Computed values

| crystal | space group | case | theory | result |
|---|---|---|---|---|
| HfNiGe | F-43m | - | PBEsol | elastic constant C44 92.64 GPa; Poisson's ratio (Hill average) 0.261; longitudinal speed of sound in a polycrystal 5.119 km/s; transverse speed of sound in a polycrystal 2.912 km/s; elastic Debye temperature 380.9 K |
| Ca10Hg5In | Cmme, #67 | large pair separation | r2SCAN | density of states within about 0.4 eV of the Fermi level 0.834 states/eV per atom; interaction energy of the pair (negative for attraction) -0.013 eV |